Task: estimate the DFT (LDA) result for γ′-NiFe3N.
Answer: DOS near EF (about ±0.4 eV) 1.108 states/eV per atom, degree of spin polarisation around EF -50.32 % and highest spin magnetic moment among all atomic sites 2.315 μ_B

Q: What does PET-OMat-S (machine-learned potential) give for Gd2Te3 [Pnma, no. 62]?
A: The formation energy from the elements is -1.4 eV atom⁻¹.

Task: estimate the DFT-r2SCAN result for the (100) surface of CaMgAuAl [C2/m] (10.3 Å film).
Answer: WF 2.4 eV

Task: estimate the DFT-PBEsol result for bialkali antimonide K2CsSb(110) (12.1 Å slab).
Answer: E_surf 0.3 J/m2

Q: What does r2SCAN+rVV10 give for a 2D sheet of HfNAt [Pmmn, no. 59] (1 layer thick)?
A: The computed lowest direct bandgap is 1.550 eV.

Q: What does DFT-r2SCAN give for Cu3Pd4Pt [Pmma, no. 51]?
A: The DOS near EF (about ±0.4 eV) is 0.858 states/eV per atom.

Q: What does MACE-MPA-0 (machine-learned potential) give for Ni2PtCo [I-4m2, no. 119] (remark: without LO-TO splitting)?
A: The maximum zone-center phonon frequency (no LO-TO splitting) is 234 1/cm.

Task: estimate the BEEF-vdW result for Zr3Hf3CN3 [P1, no. 1].
Answer: DOS near EF (about ±0.4 eV) 0.563 states/eV per atom

Task: estimate the DFT-PBEsol result for the point defect Si_Ga in ordered GaAs0.75Sb0.25 [I-42m, no. 121] (1 of 20 replaced) (remark: doubtful).
Answer: substitutional energy 1.2 eV

Task: estimate the PET-MAD-S 1.6 (machine-learned potential) result for RuBaPF(101) [P4/nmm, no. 129] (11.2 Å slab).
Answer: E_surf 1.0 J/m2

Q: What does DFT-PBEsol give for the (100) surface of Nb2Ni [I4/mcm] (6.2 Å film)?
A: The WF is 3.7 eV.

Task: estimate the DFT-HSE06 result for FeRuY2Si2 [P-4m2, no. 115].
Answer: DOS near EF (about ±0.4 eV) 0.482 states/eV per atom

Task: estimate the HISS result for Cu2LaF6(110) [C2/m, no. 12] (7.4 Å slab).
Answer: highest spin magnetic moment among all atomic sites 0.819 μ_B

Q: What does DFT-PBEsol give for the point defect Na_Li in LiK2Sb [Cmcm, no. 63] (1 of 8 replaced)?
A: The computed largest eigenvalue gap in the neighborhood of the Fermi level is 0.649 eV and the computed HOMO-LUMO gap is 0.649 eV.

Q: What does r2SCAN+SOC give for Pt2RhRu5(11-20) [P3m1, no. 156] (6.8 Å slab)?
A: The DOS near EF (about ±0.2 eV) is 1.272 states/eV per atom.

Q: What does PET-OMat-S (machine-learned potential) give for the point defect Ga_i^{0} in ordered SrAu2Ga1.5Al0.5 [P-4m2, no. 115] (30-site supercell, all Δμ = 0 relative to the elemental phases)?
A: The formation enthalpy is 1.1 eV.

Q: What does vdW-DF-cx give for Ca5Ir3S6O6 [P-62m]?
A: The magnetic moment is 0.2 μ_B/atom.

Task: estimate the optB88-vdW result for Sn4Ag9Au3 [P3m1, no. 156].
Answer: DOS near EF (about ±0.4 eV) 0.343 states/eV per atom

Task: estimate the DFT-r2SCAN result for the (110) surface of Ni5Si2 [Cccm] (10.0 Å film).
Answer: WF 4.8 eV

Task: estimate the revTPSS result for the point defect V_Co^{0} in Co2NiTe4 [I41/amd, no. 141] (28-atom supercell).
Answer: DOS near EF (about ±0.4 eV) 0.526 states/eV per atom

Task: estimate the vdW-DF2 result for the point defect Ba_Cs in TaCs2Br2I4 [C2/m, no. 12] (1 of 8 replaced) (remark: doubtful: it includes the strain energy of another functional's geometry).
Answer: substitutional energy -0.6 eV

Task: estimate the DFT-HSE06 result for Mn3Ta2Hf(110) [P4/mmm, no. 123] (4.3 Å slab).
Answer: WF 4.5 eV

Q: What does DFT-PBEsol give for the point defect V_Ge^{0} (site 2 of 4) in ordered Sn0.5Si2.5Ge2C [P3m1, no. 156] (36-site supercell, all Δμ = 0 relative to the elemental phases)?
A: The formation enthalpy is 2.1 eV.

Task: estimate the r2SCAN+SOC result for the (110) surface of ZrPtZnIn [F-43m] (4.6 Å film).
Answer: DOS near EF (about ±0.2 eV) 0.879 states/eV per atom

Q: What does rVV10 give for the point defect H_i^{0} in AlCr [P4/nmm, no. 129] (32-atom supercell)?
A: The DOS near EF (about ±0.4 eV) is 0.542 states/eV per atom.

Q: What does DFT-PBEsol give for the point defect V_Se^{0} (site 1 of 3) in a sheet of ordered Hf0.75Ti0.25S1.25Se0.75 (36-site supercell, all Δμ = 0 relative to the elemental phases)?
A: The formation enthalpy is 2.0 eV.

Task: estimate the BEEF-vdW result for the point defect Al_Ni (site 2 of 4) in Zn3Ni7 [C2/m, no. 12] (doped with 7.14% aluminum).
Answer: DOS near EF (about ±0.4 eV) 0.953 states/eV per atom, degree of spin polarisation around EF -10.07 %, net spin magnetic moment per cell 1.093 μ_B and highest spin magnetic moment among all atomic sites 0.147 μ_B

Task: estimate the DFT (LDA) result for Cu4PtMg [F-43m, no. 216].
Answer: DOS near EF (about ±0.4 eV) 0.349 states/eV per atom

Task: estimate the DFT-PBEsol result for the point defect V_Al^{0} in Al2PtHf2 [P4/mbm, no. 127] (40-site supercell, all Δμ = 0 relative to the elemental phases).
Answer: formation enthalpy 2.5 eV

Task: estimate the DFT-r2SCAN result for ordered TaW0.5Mo0.5C2(11-20) [P3m1, no. 156] (4.4 Å slab).
Answer: DOS near EF (about ±0.2 eV) 0.513 states/eV per atom

Task: estimate the TASK result for the point defect Br_O (site 1 of 2) in NiB2O4 [C2/c, no. 15] (doped with 12.5% bromine) (remark: not the ground state).
Answer: net spin magnetic moment per cell 3.002 μ_B and highest spin magnetic moment among all atomic sites 1.417 μ_B

Q: What does DFT-r2SCAN give for Ca substituting for La in La2Ru2CGe2 [C2/m] (1 in 8)?
A: The DOS near EF (about ±0.4 eV) is 0.475 states/eV per atom.